{"compound": "zirconium silicide ZrSi2", "space_group": "Cmcm", "system": "Nb in an interstitial position", "method": "PBEsol on r²SCAN geometries", "remark": "not checked against measurements", "solution energy (against bulk Nb) [eV]": 2.74}
{"compound": "PtAl2", "space_group": "Fm-3m", "system": "interstitial O, most stable site, O taken from H2O with release of H2", "method": "RPBE on rescaled r²SCAN geometries", "remark": "not checked against measurements; the lowest interstitial has a host atom off its site, which may take a high barrier to reach; in the undisturbed crystal it would dissolve less, bind to vacancies more strongly and perhaps move faster", "solution energy (without zero-point energy) [eV]": 0.64, "solution energy (with zero-point energy from r2SCAN) [eV]": 0.41}
{"compound": "intermetallic OsAl", "space_group": "Pm-3m", "system": "Si at the Al position, chemical potentials bounded by the elemental phases or spontaneous vacancy formation, competing compounds not considered", "method": "RPBE on r²SCAN geometries", "remark": "not checked against measurements", "solution energy (Os-rich, Si from bulk Si) [eV]": -0.95, "solution energy (Al-rich, Si from bulk Si) [eV]": -0.23}
{"compound": "titanium silicide TiSi2", "space_group": "Cmcm", "system": "one Br atom captured by the Si monovacancy, symmetry-distinct Si site of lowest energy, 4 Br–Ti and 8 Br–Si contacts, vacancy creation included, Br via conversion of HBr to H2, elemental Si reservoir", "method": "r²SCAN+rVV10 on rescaled r²SCAN geometries", "remark": "not checked against measurements", "solution energy (without zero-point energy) [eV]": 3.47, "solution energy (with zero-point energy from r2SCAN) [eV]": 3.47}
{"compound": "tantalum nitride Ta2N", "space_group": "P-31m", "system": "Ca at the Ta position", "method": "optB86b-vdW on r²SCAN geometries", "remark": "not checked against measurements", "solution energy (against bulk Ca and bulk Ta) [eV]": 1.31}
{"compound": "an extra Ru atom in amorphous MgAl2O4", "system": "charge -1, Fermi level at mid-gap, mean over cells' lowest sites", "method": "PBEsol on r²SCAN geometries", "remark": "not checked against measurements; a learned potential made the glass", "solution energy (against bulk Ru) [eV]": 5.90, "solution energy (against a free Ru atom) [eV]": -1.87}
{"compound": "Ir_i in amorphous Y2O3", "system": "net charge +3, Fermi energy at midgap, cell average over ground-state sites", "method": "r²SCAN+rVV10 on r²SCAN geometries", "remark": "not checked against measurements; a learned potential made the glass; the glass settled further in some cells", "solution energy (against bulk Ir) [eV]": 2.90, "solution energy (against a free Ir atom) [eV]": -4.68}
{"compound": "molybdenum carbide MoC", "space_group": "P-6m2", "system": "K at the Mo position, chemical potentials bounded by the elemental phases or spontaneous vacancy formation, competing compounds not considered", "method": "RPBE on r²SCAN geometries", "remark": "not checked against measurements", "solution energy (Mo-rich, K from bulk K) [eV]": 10.10, "solution energy (C-rich, K from bulk K) [eV]": 9.73}
{"compound": "TiB2", "space_group": "P6/mmm", "system": "Re on Ti's site", "method": "PBEsol on r²SCAN geometries", "remark": "not checked against measurements; may not be converged with the cell's size", "solution energy (against bulk Re and bulk Ti) [eV]": 3.08}
{"compound": "molybdenum silicide Mo3Si", "space_group": "Pm-3n", "system": "one He atom captured by the Mo monovacancy, He in V_Mo (2 Mo, 4 Si nearby), solution energy with vacancy formation, μ_He = He gas, μ_Mo = elemental Mo", "method": "r²SCAN", "remark": "not checked against measurements", "solution energy (without zero-point energy) [eV]": 3.67, "solution energy (with zero-point energy) [eV]": 3.76}
{"compound": "Ir_i in amorphous MgSiO3", "system": "net charge +2, Fermi energy at midgap, cell average over ground-state sites", "method": "PBEsol on r²SCAN geometries", "remark": "not checked against measurements; a learned potential made the glass", "solution energy (against bulk Ir) [eV]": 5.24, "solution energy (against a free Ir atom) [eV]": -3.13}
{"compound": "vanadium nitride VN", "space_group": "P-6m2", "system": "Be in an interstitial position", "method": "r²SCAN", "remark": "not checked against measurements; a structure wasn't relaxed in its final electronic state", "solution energy (against bulk Be) [eV]": 1.96}
{"compound": "niobium boride NbB2", "space_group": "P6/mmm", "system": "one Cl atom captured by the B monovacancy, Cl neighboring 1 B, incl. B vacancy formation, μ_Cl from Cl2(g), μ_B from pure B", "method": "PBEsol on rescaled r²SCAN geometries", "remark": "not checked against measurements; the real crystal is probably full of vacancies, unlike this ideal one", "solution energy (without zero-point energy) [eV]": 7.99, "solution energy (with zero-point energy from r2SCAN) [eV]": 8.03}
{"compound": "NiSi2", "space_group": "Fm-3m", "system": "Cr on Ni's site", "method": "optB86b-vdW on r²SCAN geometries", "remark": "not checked against measurements", "solution energy (against bulk Cr and bulk Ni) [eV]": 0.69}
{"compound": "iridium oxide IrO2", "space_group": "P4_2/mnm", "system": "Pt at the O position", "method": "PBEsol on r²SCAN geometries", "remark": "not checked against measurements", "solution energy (against bulk Pt and O2) [eV]": 6.87}
{"compound": "TaC", "space_group": "Fm-3m", "system": "interstitial V", "method": "optB86b-vdW on r²SCAN geometries", "remark": "not checked against measurements", "solution energy (against bulk V) [eV]": 7.64}
{"compound": "ruthenium silicide RuSi", "space_group": "Pm-3m", "system": "one Br atom captured by the Si monovacancy, Br coordination: 8 Ru + 6 Si, vacancy E_f included, Br ref.: HBr with H2 evolved, Si ref.: pure element", "method": "r²SCAN", "remark": "not checked against measurements", "solution energy (without zero-point energy) [eV]": 5.86, "solution energy (with zero-point energy) [eV]": 5.86}
{"compound": "Ti_i in amorphous LaAlO3", "system": "net charge +1, Fermi energy at midgap, cell average over ground-state sites", "method": "PBEsol on r²SCAN geometries", "remark": "not checked against measurements; a learned potential made the glass; charge or spin leaves the guest in some cells", "solution energy (against bulk Ti) [eV]": -0.05, "solution energy (against a free Ti atom) [eV]": -5.87}
{"compound": "RhAl", "space_group": "Pm-3m", "system": "I trapped at a vacancy of Rh, I next to 8 Al and 6 Rh, including the vacancy's formation, I taken from I2 gas, removed Rh referred to the pure element", "method": "r²SCAN", "remark": "not checked against measurements", "solution energy (without zero-point energy) [eV]": 8.10, "solution energy (with zero-point energy) [eV]": 8.12}
{"compound": "As2Se3 in non-crystalline form", "system": "one H2 molecule, deepest energy well in a single cell, centered 2.9 Å from the closest atom of the undisturbed matrix, with a closest contact of 2.87 Å between H and Se", "method": "PBE0-D3(BJ) on r²SCAN+rVV10 geometries", "remark": "not checked against measurements; a learned potential made the glass", "solution energy (from the free gas, negative if bound) [eV]": -0.13}
{"compound": "Ti", "space_group": "P6_3/mmc", "system": "Cd substitutional", "method": "optB86b-vdW on r²SCAN geometries", "remark": "not checked against measurements", "solution energy (against bulk Cd) [eV]": 0.17}
{"compound": "titanium nitride TiN", "space_group": "Fm-3m", "system": "Sn at the N position", "method": "RPBE on r²SCAN geometries", "remark": "not checked against measurements", "solution energy (against bulk Sn and N2) [eV]": 10.47}
{"compound": "tantalum nitride TaN", "space_group": "P-6m2", "system": "Ga at the N position", "method": "r²SCAN", "remark": "not checked against measurements; may not be converged with the cell's size", "solution energy (against bulk Ga and N2) [eV]": 8.61}
{"compound": "interstitial Co atom in densified a-SiO2", "system": "net charge +1, Fermi energy at midgap, cell average over ground-state sites", "method": "HSE06 on r²SCAN geometries", "remark": "not checked against measurements; the glass is a bond-switching model", "solution energy (against a free Co atom) [eV]": -1.93}